First-principles data

LaPtAuGa2 (No. 129) by PBEsol => C44 38.22 GPa, Poisson's ratio from the Hill-averaged bulk and shear moduli 0.394, polycrystalline longitudinal sound velocity 3.715 km/s, speed of sound (shear waves, polycrystal) 1.555 km/s, elastic Debye temperature θ_D 193.7 K
MgIn2SnO6 (No. 146) by r2SCAN => C44 73.89 GPa, Poisson's ratio from the Hill-averaged bulk and shear moduli 0.296, polycrystalline longitudinal sound velocity 6.411 km/s, speed of sound (shear waves, polycrystal) 3.448 km/s, elastic Debye temperature θ_D 500.8 K
La5Ag3 (No. 123) by MACE-MPA-0 (machine-learned potential) => C44 19.91 GPa, Poisson's ratio from the Hill-averaged bulk and shear moduli 0.301, polycrystalline longitudinal sound velocity 2.819 km/s, speed of sound (shear waves, polycrystal) 1.504 km/s, elastic Debye temperature θ_D 160.7 K
CaZnSiGeN4 (No. 82) by N12 => C44 117.2 GPa, highest Γ-point phonon frequency of the simulation cell 840.5 cm-1, Poisson's ratio from the Hill-averaged bulk and shear moduli 0.312, polycrystalline longitudinal sound velocity 7.267 km/s, speed of sound (shear waves, polycrystal) 3.799 km/s, elastic Debye temperature θ_D 557.9 K
Ga3AlP3Sb (No. 160) by PBEsol => C44 37.02 GPa, Poisson's ratio from the Hill-averaged bulk and shear moduli 0.269, empirically predicted hardness H_V 5.930 GPa, polycrystalline longitudinal sound velocity 5.426 km/s, speed of sound (shear waves, polycrystal) 3.049 km/s, elastic Debye temperature θ_D 359.6 K
NaAg2Cl3 (No. 139) by PET-OMAD-S+D3(BJ) (machine-learned potential) => C44 7.13 GPa, Poisson's ratio from the Hill-averaged bulk and shear moduli 0.382, polycrystalline longitudinal sound velocity 3.669 km/s, speed of sound (shear waves, polycrystal) 1.601 km/s, elastic Debye temperature θ_D 199.3 K
La2Zn2AsSbO2 (P4mm) by SevenNet-0 (machine-learned potential) => C44 20.03 GPa, Poisson's ratio from the Hill-averaged bulk and shear moduli 0.319
TaNb2Mn3 (P4/mmm) by PET-OMat-S (machine-learned potential) => C44 71.89 GPa, Poisson's ratio from the Hill-averaged bulk and shear moduli 0.309, polycrystalline longitudinal sound velocity 5.786 km/s, speed of sound (shear waves, polycrystal) 3.042 km/s, elastic Debye temperature θ_D 415.9 K
SrMgZn (P4/nmm) by MACE-MPA-0 (machine-learned potential) => C44 20.38 GPa, Poisson's ratio from the Hill-averaged bulk and shear moduli 0.279, polycrystalline longitudinal sound velocity 3.585 km/s, speed of sound (shear waves, polycrystal) 1.983 km/s, elastic Debye temperature θ_D 216.2 K
NaICl2 (No. 194) by PBEsol => C44 -1.25 GPa
MnFeSi (No. 189) by PET-OMat-S (machine-learned potential) => C44 104.8 GPa, Poisson's ratio from the Hill-averaged bulk and shear moduli 0.261, polycrystalline longitudinal sound velocity 5.880 km/s, speed of sound (shear waves, polycrystal) 3.342 km/s, elastic Debye temperature θ_D 482.5 K
MgZr2Pt (P4mm) by PET-OMAD-S (machine-learned potential) => C44 70.07 GPa, Poisson's ratio from the Hill-averaged bulk and shear moduli 0.292, polycrystalline longitudinal sound velocity 4.203 km/s, speed of sound (shear waves, polycrystal) 2.277 km/s, elastic Debye temperature θ_D 281.3 K